Computed values

According to r2SCAN, wurtzite AlN with Be on 25% of the cation sites and Si on 25% of the cation sites (stress-free, one quasi-random Al24Be12Si12N48 cell) (remark: the same calculation in r2SCAN+rVV10 missed its lab check) has an electronic dielectric constant in the basal plane of 4.30 and an ε∞ parallel to c of 4.46.

At the scalar-relativistic r2SCAN level, a two-atom system of uncharged Be and Hf in free space (stationary Be atom bombarded by Hf at the stated lab energy, classical treatment, repulsive wall only, lowest state found) (remark: not checked against measurements) shows a cross-section for nuclear stopping at an energy of 2081 eV of 447 eV Å², a cross-section for nuclear stopping at an energy of 6242 eV of 748 eV Å², a cross-section for nuclear stopping at an energy of 20805 eV of 1160 eV Å² and a cross-section for nuclear stopping at an energy of 62416 eV of 1540 eV Å².

According to optB88-vdW//rev-vdW-DF2, NiCp adsorbed on Al/Ni-terminated NiAl(110) precovered with 2.4 Ni(Cp) per nm² (1.64 nm² cell) (remark: the same calculation in rev-vdW-DF2 missed its lab check on clean surfaces; the clean surface's cell may differ in width) has a change in adsorption energy relative to the clean surface (positive = weaker binding) of 0.67 eV.

According to r2SCAN molecular dynamics, the recoil ejection of F from the surface of initially bare Cu(111), then modified (added F: 1.5 per nm²) (kick along the outward normal to the F atom, which has 3 F-Cu bonds to the surface and is outermost, 0.66 nm² cell at 0 K, one trajectory after a recoil of 4.365 eV) (remark: may be off, as the trajectory didn't conserve energy well; the fragment may still share charge with the slab where its flight was stopped) has a normal translational energy En of F at time 8.25 fs of 3.69 eV, a normal translational energy En of F at time 17.72 fs of 2.60 eV, a normal translational energy En of F at time 27.1 fs of 1.85 eV and a normal translational energy En of F at time 40.57 fs of 1.33 eV.